r2SCAN+rVV10 gives XeF2 on clean Cu2O(111) (coverage 0.81 per nm², reacted: split into Xe (on Cu) and 2 × F (on Cu), 2 Xe-F bonds opened) (remark: the gap nearly closes, so it's sensitive to the cell and method; distant slab atoms move, so it may depend on the cell's size; the surface is metastable, as it has a lower form) a closest bonding distance of adsorbate Xe to surface Cu of 2.78 angstrom and a closest bonding distance of adsorbate F to surface Cu of 1.80 angstrom.

r2SCAN+rVV10 gives a surface Rh atom (bonded to H and 9 Rh; level with the adsorbate-free surface's top heavy atom; one of 6 alike) beside reacted SiH3Cl (split into ClSi (on Rh) and 3 × H (on Rh)) on bare Rh(111) (coverage 1.01 per nm²) (remark: other products may be lower) a bond distance R(Rh–H) of 1.87 angstrom, a minimum Rh–Rh bond length of 2.61 angstrom and a d_max(Rh–Rh) of 2.74 angstrom.

HSE06-D3//r2SCAN+rVV10 gives dried amorphous SiO2 with strained, exposed Si sites, 1.4 free OH/nm² and adsorbed H2O (non-dissociative adsorption, θ = 0.69 nm⁻²) (remark: the same calculation in r2SCAN+rVV10 missed its lab check; one small patch, and a learned potential made the glass; the surface is metastable, as it has a lower form; at best metastable, as a reacted form is lower in r2SCAN+rVV10) a binding energy to the surface (negative if bound) of -1.04 eV.

r2SCAN+rVV10 gives Sc-doped wurtzite GaN with Sc on 25% of cation sites ((0001) film with ε_xx = ε_yy = -3% in the film plane, one Ga36Sc12N48 SQS supercell, all dipoles reversed together via the layered hexagonal structure) a P_s = ΔP/2 along the c axis of 135.7 μC/cm², an anion switching displacement relative to the cations (mean) of 1.364 angstrom and a Z* of an anion averaged over its travel of -2.88 e.